CCSD(T)//ωB97X-D3(BJ) predicts that the gas-phase DEA reaction MoHF5 + e⁻ → MoHF4 + F⁻ (remark: not checked against measurements; some of this molecule's thresholds have a large triples correction) has a thermochemical threshold energy at 0 K of 0.03 eV. ωB97M-V//ωB97X-D3(BJ) gives the gas-phase dissociative electron attachment e⁻ + LaF3 → LaF2 + F⁻ (remark: not checked against measurements) a thermochemical threshold energy at 0 K of 3.40 eV. r2SCAN-D4//ωB97X-D3(BJ) predicts that the gas-phase dissociative ionization e⁻ + MoSCl → MoCl⁺ + S + 2 e⁻ (remark: not checked against measurements) has a thermochemical threshold energy at 0 K of 12.83 eV. B2GP-PLYP-D3(BJ)//ωB97X-D3(BJ) gives the gas-phase dissociative ionization e⁻ + Al(MeCp)Me → AlMe + MeCp⁺ + 2 e⁻ (remark: not checked against measurements; a ground state's spin is unsure) a thermochemical threshold energy at 0 K of 9.83 eV. B2GP-PLYP-D3(BJ)//ωB97X-D3(BJ) gives the gas-phase dissociative ionization e⁻ + SnMe3(NHtBu) → SnMe2(NHtBu)⁺ + CH3 + 2 e⁻ (remark: not checked against measurements) a thermochemical threshold energy at 0 K of 8.68 eV. CCSD(T)//ωB97X-D3(BJ) predicts that the gas-phase dissociative ionization e⁻ + Se(NH2)(NEtMe) → Se(NEtMe) + NH2⁺ + 2 e⁻ (remark: not checked against measurements) has a thermochemical threshold energy at 0 K of 13.35 eV. CCSD(T)//ωB97X-D3(BJ) predicts that the gas-phase ion-pair formation e⁻ + MoMe2 → MoMe⁺ + CH3⁻ + e⁻ (remark: not checked against measurements) has a thermochemical threshold energy at 0 K of 9.61 eV. PBE0-D3(BJ)//ωB97X-D3(BJ) predicts that the process SnH2Cl(g) + e⁻ → SnHCl(g) + H⁺(g) + 2e⁻ (remark: not checked against measurements) has a thermochemical threshold energy at 0 K of 15.21 eV. PBE0-D3(BJ)//ωB97X-D3(BJ) predicts that the gas-phase dissociative ionization e⁻ + InEt2Cl → InEtCl⁺ + C2H5 + 2 e⁻ (remark: not checked against measurements) has a thermochemical threshold energy at 0 K of 9.08 eV. B2GP-PLYP-D3(BJ)//ωB97X-D3(BJ) gives the gas-phase dissociative ionization e⁻ + Se(iPr) → Se + iPr⁺ + 2 e⁻ (remark: not checked against measurements) a thermochemical threshold energy at 0 K of 9.83 eV. B2GP-PLYP-D3(BJ)//ωB97X-D3(BJ) predicts that the gas-phase dissociative ionization e⁻ + BBr3(thf) → BBr3 + THF⁺ + 2 e⁻ (thf: tetrahydrofuran) (remark: not checked against measurements) has a thermochemical threshold energy at 0 K of 10.17 eV. B2GP-PLYP-D3(BJ)//ωB97X-D3(BJ) gives the gas-phase ion-pair formation e⁻ + Mo(C4H6)(CO) → Mo(CO)⁻ + 1,3-C4H6⁺ + e⁻ (ligand: butadiene) (remark: not checked against measurements; the double hybrid and the other functionals disagree; a ground state's spin is unsure) a thermochemical threshold energy at 0 K of 11.40 eV. B2GP-PLYP-D3(BJ)//ωB97X-D3(BJ) gives the gas-phase dissociative electron attachment e⁻ + ZrMeCl2 → ZrCl2⁻ + CH3 (remark: not checked against measurements) a thermochemical threshold energy at 0 K of 1.65 eV. PBE0-D3(BJ)//ωB97X-D3(BJ) predicts that the gas-phase dissociative electron attachment e⁻ + GeH2MeCl → GeH2Cl + CH3⁻ (remark: not checked against measurements) has a thermochemical threshold energy at 0 K of 3.37 eV. PBE0-D3(BJ)//ωB97X-D3(BJ) predicts that the gas-phase DEA reaction CH2ClCH2Cl + e⁻ → CH2ClCH2 + Cl⁻ (parent molecule: 1,2-dichloroethane) (remark: not checked against measurements) has a thermochemical threshold energy at 0 K of -0.02 eV. B2GP-PLYP-D3(BJ)//ωB97X-D3(BJ) predicts that the gas-phase ion-pair formation e⁻ + TaI → Ta⁺ + I⁻ + e⁻ (remark: not checked against measurements; a ground state's spin is unsure; an atom's spin-orbit lowering may be too small) has a thermochemical threshold energy at 0 K of 7.19 eV. CCSD(T)//ωB97X-D3(BJ) gives the gas-phase dissociative electron attachment e⁻ + Ti(NMe2)(OH)2 → Ti(NMe2)(OH)⁻ + OH (remark: not checked against measurements; spin-contaminated) a thermochemical threshold energy at 0 K of 4.98 eV. B2GP-PLYP-D3(BJ)//ωB97X-D3(BJ) gives the gas-phase dissociative ionization e⁻ + InMe2(NSi2H6) → InMe2 + NSi2H6⁺ (rearranged) + 2 e⁻ (remark: not checked against measurements) a thermochemical threshold energy at 0 K of 9.50 eV. PBE0-D3(BJ)//ωB97X-D3(BJ) predicts that the gas-phase ion-pair formation e⁻ + Co(C2Me2)(CO)(NO) → Co(CO)(NO)⁻ + MeC≡CMe⁺ + e⁻ (C2Me2: 2-butyne) (remark: not checked against measurements) has a thermochemical threshold energy at 0 K of 9.30 eV. r2SCAN-D4//ωB97X-D3(BJ) gives the gas-phase dissociative electron attachment e⁻ + Cu(acac)(PF3) → Cu(PF3)⁻ + acac (acac: acetylacetonato) (remark: not checked against measurements) a thermochemical threshold energy at 0 K of 3.22 eV. r2SCAN-D4//ωB97X-D3(BJ) predicts that the gas-phase ion-pair formation e⁻ + i-C3F7CN → CF3CFCN⁻ + CF3⁺ + e⁻ (parent molecule: heptafluoroisobutyronitrile) (remark: not checked against measurements) has a thermochemical threshold energy at 0 K of 9.64 eV. ωB97M-V//ωB97X-D3(BJ) predicts that the gas-phase dissociative electron attachment e⁻ + ZnH(OEt) → Zn(OEt) + H⁻ (remark: not checked against measurements) has a thermochemical threshold energy at 0 K of 2.73 eV. B2GP-PLYP-D3(BJ)//ωB97X-D3(BJ) predicts that the gas-phase dissociative ionization e⁻ + CuCp(C2H4) → CuCp + C2H4⁺ + 2 e⁻ (remark: not checked against measurements) has a thermochemical threshold energy at 0 K of 12.17 eV. ωB97M-V//ωB97X-D3(BJ) predicts that the gas-phase dissociative electron attachment e⁻ + AuO → Au⁻ + O (remark: not checked against measurements; unsure, as CCSD(T) disagrees; includes a large, rough spin-orbit shift) has a thermochemical threshold energy at 0 K of 0.29 eV.